r2SCAN+rVV10//rev-vdW-DF2 gives the reaction Al(EtCp)Cl* → Al(EtCp)* + Cl* on Al-terminated RuAl(100) (remark: the same calculation in rev-vdW-DF2 missed its lab check; the top lies below the separated reactants or products) an activation energy from the adsorbed reactant of 0.35 eV. RPBE//rev-vdW-DF2 predicts that the reaction Ru(acac)2(CO)2* → Ru(acac)2(CO)* + CO* on Ru(0001) precovered with 7.5 H per nm² (1.59 nm² cell, acac: acetylacetonate) (remark: the reactant is unbound in this method, so this means little) has an activation energy from the adsorbed reactant of 0.28 eV. optB88-vdW//rev-vdW-DF2 gives the dissociation of adsorbed BHCl into adsorbed BH and Cl on Mo(110) (remark: the same calculation in rev-vdW-DF2 missed its lab check) an activation energy from the adsorbed reactant of 0.31 eV. RPBE//rev-vdW-DF2 gives the elementary step MoO(NH3)Cl* → MoO(NH2)Cl* + H* on β-Mo2N(001) (Mo/N termination) an activation energy from the adsorbed reactant of 1.37 eV. r2SCAN+rVV10//rev-vdW-DF2 predicts that the Hf(NH)I2* fragmentation step giving HfI2* + NH* on a HfN(100) slab with an Hf/N mixed termination (remark: the same calculation in rev-vdW-DF2 missed its lab check; the program warned about an electronic state) has an activation energy from the adsorbed reactant of 2.34 eV. r2SCAN+rVV10//rev-vdW-DF2 predicts that the reaction CH3NH2* → CH3NH* + H* on Ir(111) (remark: the same calculation in rev-vdW-DF2 missed its lab check) has an activation energy from the adsorbed reactant of 1.30 eV and an E_a,app (from the gas-phase reactant) of -0.43 eV. optB88-vdW//rev-vdW-DF2 predicts that the loss of one Br atom from adsorbed Ti(NH3)Br4 to the N/Ti-terminated TiN(100) surface, leaving Ti(NH3)Br3* and Br* (remark: the same calculation in rev-vdW-DF2 missed its lab check) has an activation energy from the adsorbed reactant of 0.73 eV. RPBE//rev-vdW-DF2 gives the reaction hfac* → CHC(CF3)O* + CF3CO* on Rh(111) (hfac: hexafluoroacetylacetonate) an activation energy from the adsorbed reactant of 0.60 eV. r2SCAN+rVV10//rev-vdW-DF2 predicts that loss of one H atom from adsorbed CH2CHC to the surface, forming CHCHC* and H*, on Si-terminated MoSi2(112) in the tetragonal phase (remark: the same calculation in rev-vdW-DF2 missed its lab check) has an activation energy from the adsorbed reactant of 1.71 eV. r2SCAN+rVV10//rev-vdW-DF2 gives the loss of one H atom from adsorbed CoH(PF3) to the Co/Si-terminated CoSi(100) surface, leaving Co(PF3)* and H* (remark: the same calculation in rev-vdW-DF2 missed its lab check; the slab's lower magnetic state isn't used) an activation energy from the adsorbed reactant of 0.54 eV. optB88-vdW//rev-vdW-DF2 gives the reaction HI* → H* + I* on Al-terminated θ-CuAl2(001) precovered with 10.9 F per nm² (1.46 nm² cell) (remark: the same calculation in rev-vdW-DF2 missed its lab check on clean surfaces' barriers; the surface itself rearranges; the layer rearranges into a lower form than its reference; the layer has a lower arrangement that the search missed; counts from the reactant's rearranged layer; the top may be too high, as its layer is in a higher form than the reactant's; the search may have missed a lower arrangement of the layer; may include a further rebuilding of the surface; only an estimate, as no saddle converged; the top lies below the separated reactants or products) an activation energy from the adsorbed reactant of -0.05 eV. r2SCAN+rVV10//rev-vdW-DF2 predicts that the loss of one I atom from adsorbed ScI2 to the Al/Sc-terminated Al3Sc(111) surface, leaving ScI* and I* (remark: the same calculation in rev-vdW-DF2 missed its lab check) has an activation energy from the adsorbed reactant of 0.90 eV. RPBE//rev-vdW-DF2 gives cleavage of hydrogen from surface-bound CHC, with C2 and H both staying adsorbed, on NbSi2(10-12) terminated by silicon an activation energy from the adsorbed reactant of 1.72 eV. optB88-vdW//rev-vdW-DF2 gives the surface reaction SiFN(CH3)2(ad) → N(CH3)2(ad) + SiF(ad) on Si-terminated TiSi2(021) (C49 phase, axis order a < c < b) (remark: the same calculation in rev-vdW-DF2 missed its lab check) an activation energy from the adsorbed reactant of 0.29 eV. rev-vdW-DF2 predicts that CH3I* -> CH3* + I* on PtSi(011) with Si termination, in the b < a < c setting (remark: this method missed its lab check) has an activation energy from the adsorbed reactant of 0.42 eV and an E_a,app (from the gas-phase reactant) of -0.12 eV. optB88-vdW//rev-vdW-DF2 predicts that CH2NH* → CH2N* + H* on Si-terminated HfSi(210) (b < c < a) (remark: the same calculation in rev-vdW-DF2 missed its lab check) has an activation energy from the adsorbed reactant of 1.05 eV and an E_a,app (from the gas-phase reactant) of -0.82 eV. RPBE//rev-vdW-DF2 predicts that the loss of one H atom from adsorbed CH3C(CH)NCCHN to the Al/Co-terminated CoAl(110) surface, leaving CH3C(C)NCCHN* and H* has an activation energy from the adsorbed reactant of 0.20 eV. rev-vdW-DF2 predicts that Al(CH3CH(CH2)CH3)2Cl* → Al(CH3CH(CH2)CH3)Cl* + CH3CH(CH2)CH3* on the Al-terminated Al3Ta(110) surface (remark: this method missed its lab check; a pose with a barely broken bond is lower; the top lies below the separated reactants or products) has an activation energy from the adsorbed reactant of 0.13 eV. r2SCAN+rVV10//rev-vdW-DF2 predicts that the reaction Ni(acac)2* → Ni(CH3C(O)CC(CH3)O)(acac)* + H* on Al/Ni-terminated NiAl(110) precovered with 7.3 CH3 per nm² (1.64 nm² cell, acac: acetylacetonate) (remark: the same calculation in rev-vdW-DF2 missed its lab check on clean surfaces' barriers) has an activation energy from the adsorbed reactant of 2.11 eV and an E_a,app (from the gas-phase reactant) of 1.00 eV. r2SCAN+rVV10//rev-vdW-DF2 gives H abstraction from SiH3OC(CH3)(CHC(CH3)(O))* by the Ru/Si-terminated CsCl-type RuSi(110) surface to give SiH2OC(CH3)(CHC(CH3)(O))* and H* (remark: the same calculation in rev-vdW-DF2 missed its lab check; a lower, chelated state may have been missed; it probably has a faster way to split) an activation energy from the adsorbed reactant of 0.31 eV. RPBE//rev-vdW-DF2 predicts that the loss of one N atom from adsorbed CCN to the Ni/Si-terminated NiSi(111) surface, leaving C2* and N* has an activation energy from the adsorbed reactant of 1.66 eV. rev-vdW-DF2 predicts that the reaction Al(C2H5)2(EtCp)* → Al(C2H5)(EtCp)* + C2H5* on Al/Ir-terminated IrAl(110) (remark: this method missed its lab check) has an activation energy from the adsorbed reactant of 0.52 eV and an E_a,app (from the gas-phase reactant) of -2.83 eV. rev-vdW-DF2 gives the reaction ring-C6* → chain-C6* on Si-terminated Mo3Si(110) (chain-C6: a chain of bare carbon atoms, ring-C6: a ring of bare carbon atoms) (remark: this method missed its lab check) an activation energy from the adsorbed reactant of 0.71 eV.